Computed values

At the r²SCAN level, the (311) facet of L12 VRh3 (4.5 Å thick film) shows a work function of 4.9 eV. According to GGA-PBEsol, neutral antisite Zn on the Ge sublattice (Zn_Ge) (site 3 of 3) in Ca2Zn3GaGe4 (calcium zinc gallium germanide) (#115) (30-atom simulation cell) has a density of states within about 0.4 eV of the Fermi level of 0.281 states/eV per atom. According to PBEsol+DMFT, substitutional S on the Cl site (S_Cl) (1-fold site) in Rb2PdHg2Cl8 (rubidium palladium mercury chloride) (#12) (1-in-16 replacement) has a largest lasting moment of a d shell in the paramagnet of 0.340 μB and a largest instantaneous moment of a d shell of 0.984 μB. According to HISS, intermetallic Ni2AgSn4 (#166) has a density of states within about 0.4 eV of the Fermi level of 0.260 states/eV per atom. According to DFT-LDA, TiCoSi4 (titanium cobalt silicide) (#166) has a density of states within about 0.2 eV of the Fermi level of 0.319 states/eV per atom. At the DFT-LDA level, Sb2Te5 (C2/m) shows a formation energy of 0.1 eV per atom. At the SOGGA level, intermetallic Mg3WRh4 (#139) (remark: doubtful: it includes the strain energy of another functional's geometry) shows a formation energy of -0.4 eV per atom. At the HSE level, substitutional Cu on the Cr site (Cu_Cr) in Ta2CrC3 (tantalum chromium carbide) (#164) (1-in-8 replacement) shows a density of states within about 0.4 eV of the Fermi level of 0.182 states/eV per atom, a spin polarisation near the Fermi level of -1.79 %, a net spin moment of the cell of 16.91 μB and a largest spin moment on one atom of 2.528 μB. According to HSE, a slab cut parallel to the (001) plane of intermetallic ZrPdIn2 (around 10 Å in thickness, indices relative to the ordered structure's axes, outermost In exchanged for Ga) has a density of states within about 0.2 eV of the Fermi level of 0.444 states/eV per atom. According to GGA-PBEsol, the (100) facet of MgH2OCl2 (#62) (8.8 Å thick film) has an ionization potential of 7.3 eV. According to GAM, As substituting for P in YNiP2 (I-4m2) (1 in 18) has a density of states within about 0.4 eV of the Fermi level of 0.312 states/eV per atom. At the r²SCAN level, the (010) facet of intermetallic FeIr4Rh3 (#12) (5.4 Å thick film) shows a surface energy of 2.9 J/m². At the r²SCAN level, the (001) facet of Sc2IrO6 (scandium iridium oxide) (#136) (9.3 Å thick film) shows a surface energy of 1.6 J/m². At the optB88-vdW level, the (110) facet of intermetallic YAuAgAl (#216) (4.8 Å thick film) (remark: doubtful: it includes the strain energy of another functional's geometry) shows a surface energy of 1.3 J/m². According to HISS, the (010) facet of Ag2MnCr2S6 (silver manganese chromium sulfide) (#12) (10.2 Å thick film) (remark: doubtful: it includes the strain energy of another functional's geometry) has a surface energy of 0.7 J/m². At the r²SCAN level, SmTlSe2 (R-3m) shows a net magnetic moment of 1.3 μB per atom.